When the cobalt silicide CoSi [Pmmn, orthorhombic] is calculated with RPBE (remark: doubtful: it includes the strain energy of another functional's geometry), the total-energy difference E − E_P213 is 180.4 meV per atom. We ran MACE-MPA-0 (machine-learned potential) on the ruthenium silicide RuSi [Fm-3m, cubic] and found that its total-energy difference E − E_P213 is 657.4 meV per atom.